{"formula": "Ag₂Sr₃O₄Cl₂", "sg": "I4/mmm", "xc": "optB86b-vdW", "density [g/cm³]": 5.32, "energy above competing phases [meV/atom]": -4, "states at Fermi level [per eV per atom]": 0.13}
{"formula": "NaTiO(AsO₄)", "sg": "Cc", "xc": "r²SCAN", "density [g/cm³]": 3.89, "energy above competing phases [meV/atom]": -32, "cohesive energy [eV/atom]": 5.17}
{"formula": "CaCu₂Si₂", "sg": "I4/mmm", "xc": "r²SCAN", "density [g/cm³]": 4.62, "energy above competing phases [meV/atom]": -35, "cohesive energy [eV/atom]": 4.27, "states at Fermi level [per eV per atom]": 0.29}
{"formula": "MgZrGe", "sg": "Pnma", "xc": "r²SCAN", "density [g/cm³]": 5.50, "energy above competing phases [meV/atom]": 59, "cohesive energy [eV/atom]": 4.32, "states at Fermi level [per eV per atom]": 0.36}
{"formula": "KBaCu₂As₂", "sg": "P3̄m1", "xc": "r²SCAN", "density [g/cm³]": 5.03, "energy above competing phases [meV/atom]": 23, "cohesive energy [eV/atom]": 3.36, "states at Fermi level [per eV per atom]": 0.23}
{"formula": "LiGaAl", "sg": "Cmmm", "xc": "r²SCAN", "density [g/cm³]": 3.65, "cohesive energy [eV/atom]": 2.85, "states at Fermi level [per eV per atom]": 0.258}
{"formula": "CsGaCl₄", "sg": "Pnma", "xc": "r²SCAN+rVV10", "density [g/cm³]": 3.04, "energy above competing phases [meV/atom]": -73, "cohesive energy [eV/atom]": 3.36}
{"formula": "ThS₂", "sg": "Fm3̄m", "xc": "r²SCAN", "density [g/cm³]": 6.60, "energy above competing phases [meV/atom]": -147, "cohesive energy [eV/atom]": 6.26, "expt.": "ThS2 (Pnma): density = 7.3 g/cm³ (pycnometry), cohesive energy = 6.15 eV per atom (heats of formation)"}
{"formula": "KGe₂H", "sg": "P3m1", "xc": "r²SCAN", "density [g/cm³]": 3.55, "energy above competing phases [meV/atom]": 5, "cohesive energy [eV/atom]": 2.91}
{"formula": "LaRhSi₂B", "sg": "I4mm", "xc": "r²SCAN", "density [g/cm³]": 6.38, "energy above competing phases [meV/atom]": 320, "cohesive energy [eV/atom]": 5.54, "states at Fermi level [per eV per atom]": 0.37}
{"formula": "YAlSe₃", "sg": "Pm", "xc": "r²SCAN+rVV10", "density [g/cm³]": 4.22, "energy above competing phases [meV/atom]": 25, "cohesive energy [eV/atom]": 4.81}
{"formula": "La₂NiPt", "sg": "Amm2", "xc": "r²SCAN", "density [g/cm³]": 9.13, "energy above competing phases [meV/atom]": 8, "cohesive energy [eV/atom]": 5.31, "states at Fermi level [per eV per atom]": 0.76}
{"formula": "BaCl₂", "sg": "P6̄2m", "xc": "r²SCAN", "density [g/cm³]": 3.92, "energy above competing phases [meV/atom]": 7, "cohesive energy [eV/atom]": 4.49, "expt.": "BaCl2 (Pnma): density = 3.9 g/cm³ (298 K), cohesive energy = 312 kcal/mol"}
{"formula": "NiCo2O4", "sg": "P4122", "xc": "r²SCAN+U", "density [g/cm³]": 5.90, "energy above competing phases [meV/atom]": 36, "expt.": "NiCo2O4 (spinel, Fd-3m): density = 5.99 g/cm³ (powder, theoretical (X-ray) density)"}
{"formula": "NOF₃", "sg": "Cc", "xc": "r²SCAN+D4", "density [g/cm³]": 2.20, "energy above competing phases [meV/atom]": -129}
{"formula": "YAuSi", "sg": "P6₃/mmc", "xc": "GGA-PBE", "density [g/cm³]": 8.34, "energy above competing phases [meV/atom]": -70, "cohesive energy [eV/atom]": 4.78, "states at Fermi level [per eV per atom]": 0.45}
{"formula": "K₄CdP₂", "sg": "R3̄m", "xc": "r²SCAN+rVV10", "density [g/cm³]": 2.22, "energy above competing phases [meV/atom]": -46, "cohesive energy [eV/atom]": 2.19}
{"formula": "LiSnP", "sg": "P4/nmm", "xc": "r²SCAN", "density [g/cm³]": 4.50, "cohesive energy [eV/atom]": 3.02, "states at Fermi level [per eV per atom]": 0.01}
{"formula": "Li₂MgZnGa₂", "sg": "I4₁/amd", "xc": "r²SCAN", "density [g/cm³]": 4.30, "cohesive energy [eV/atom]": 2.22, "states at Fermi level [per eV per atom]": 0.164}
{"formula": "BiPO₄", "sg": "Cm", "xc": "r²SCAN", "density [g/cm³]": 6.28, "cohesive energy [eV/atom]": 4.91, "expt.": "BiPO4 (P21/m): density = 6.323 g/cm³"}
{"formula": "SrAlGe", "sg": "P6̄m2", "xc": "r²SCAN", "density [g/cm³]": 4.07, "energy above competing phases [meV/atom]": -2, "cohesive energy [eV/atom]": 3.65, "states at Fermi level [per eV per atom]": 0.39}
{"formula": "KTi₃Bi₃Te", "sg": "R3̄m", "xc": "r²SCAN", "density [g/cm³]": 7.24, "energy above competing phases [meV/atom]": 11, "cohesive energy [eV/atom]": 3.50, "states at Fermi level [per eV per atom]": 0.39}
{"formula": "NaBeF3", "sg": "C2221", "xc": "r²SCAN+rVV10", "density [g/cm³]": 2.81, "energy above competing phases [meV/atom]": 35, "cohesive energy [eV/atom]": 4.86}
{"formula": "Ca₃AsCl₃", "sg": "Pm3̄m", "xc": "rev-vdW-DF2", "density [g/cm³]": 2.69, "energy above competing phases [meV/atom]": -22}
{"formula": "CsBH₄", "sg": "F4̄3m", "xc": "r²SCAN", "density [g/cm³]": 2.49, "energy above competing phases [meV/atom]": -121, "cohesive energy [eV/atom]": 3.16, "expt.": "CsBH4 (phase not stated): density = 2.404 g/cm³ (cubic)"}
{"formula": "Lu2O2S", "sg": "P-3m1", "xc": "r²SCAN", "density [g/cm³]": 8.87, "energy above competing phases [meV/atom]": -96, "expt.": "density = 9.02 g/cm³ (hexagonal)"}
{"formula": "KSrTa₂O₆", "sg": "P4/mmm", "xc": "GGA-PBE", "density [g/cm³]": 7.35, "energy above competing phases [meV/atom]": -4, "cohesive energy [eV/atom]": 6.55, "states at Fermi level [per eV per atom]": 0.19}
{"formula": "RaMo₃Te₃", "sg": "P6₃/m", "xc": "r²SCAN+rVV10", "density [g/cm³]": 7.92, "energy above competing phases [meV/atom]": 48, "cohesive energy [eV/atom]": 4.58}
{"formula": "Tl2Ba2O3", "sg": "R-3m", "xc": "r²SCAN", "density [g/cm³]": 7.68, "energy above competing phases [meV/atom]": 36, "cohesive energy [eV/atom]": 4.26}
{"formula": "LiPbLaSe3", "sg": "Imm2", "xc": "r²SCAN+rVV10", "density [g/cm³]": 6.02, "energy above competing phases [meV/atom]": 41, "cohesive energy [eV/atom]": 4.36}
{"formula": "ordered K₂.₅Li₂.₅Sb", "sg": "R3̄m", "xc": "r²SCAN", "density [g/cm³]": 1.63, "energy above competing phases [meV/atom]": 38, "cohesive energy [eV/atom]": 1.88, "states at Fermi level [per eV per atom]": 0.31}
{"formula": "Ca₃Au₃PbAs₂", "sg": "P6̄2m", "xc": "r²SCAN", "density [g/cm³]": 8.75, "energy above competing phases [meV/atom]": 33, "cohesive energy [eV/atom]": 3.64, "states at Fermi level [per eV per atom]": 0.17}